Calculated properties

Q: What does PBE give for Hf5ZrC6 (C2/m, monoclinic)?
A: The mean distance from C to its 6 nearest neighbours is 2.329 Å.

Task: estimate the r2SCAN result for NbTi2Hf2C4N (Imm2, orthorhombic).
Answer: mean distance from C to its 6 nearest neighbours 2.234 Å

Q: What does PBEsol give for SnGeCSiO8 (Imm2, orthorhombic)?
A: The mean distance from C to its 6 nearest neighbours is 2.245 Å.